1. Sc₆RuGa₂(101̄0) (P6̄2m, hexagonal), t_film = 19.8 Å: HSE06 vacuum work function 3.25 eV
2. Au₃Zn₅Cu₃ (Cm, monoclinic): PET-OMat-S (machine-learned potential) enthalpy of formation -0.16 eV/atom
3. scandium niobate(010) (C2/c, monoclinic), t_film = 10.5 Å: PBEsol (remark: doubtful: the cells may differ in a second way, such as a distortion that only some of them made, so their differences needn't come from the stated change) E_surf 1.04 J/m2
4. Mn₄Co₃Ni(100) (I4/mmm, tetragonal), t_film = 8.0 Å: r2SCAN ⟨dNN⟩ 2.458 Å, separation of the film's two opposite outermost atomic planes 6.229 Å, shortest nearest-neighbor distance 2.436 Å